Mo(110), with half a layer of O in threefold hollows (2×1), surface Mo atom (bonded to O and 10 Mo, and to C of the adsorbate; 0.9 Å below the adsorbate-free surface's top heavy atom) beside intact adsorbed AlMe3, coverage 0.89 per nm² by r2SCAN on r2SCAN+rVV10 geometries (remark: at best metastable, as a reacted form is lower) → ground-state QTAIM charge of Mo 0.54 e, final-state partial charge on Mo from Bader analysis, including the charge of the core hole 0.10 e